At the phonons alone in PBEsol, at 300 K level, NbMo$_2$N (space group P4/nmm) shows an electron λ$_{mfp}$(300 K) of 13.9 nm.